Computed values

## rhombohedral BiAlO3 in No. 161
r2SCAN with spin-orbit coupling results
valley splitting energy at the top of the valence band with the r2SCAN meta-GGA: 24 meV